First-principles data

According to r2SCAN+rVV10, the polar Pca2₁ phase of Hf0.75Zr0.25O2 with 6.25 cat.% Si (stress-free, one quasi-random Hf23Zr7Si2O64 cell) has a CN_eff(Si) of 5.3, a mean bond length at Si sites of 1.796 Å, a CN_eff(Hf) of 6.3, a mean bond length at Hf sites of 2.113 Å, a CN_eff(Zr) of 6.6 and a mean bond length at Zr sites of 2.137 Å.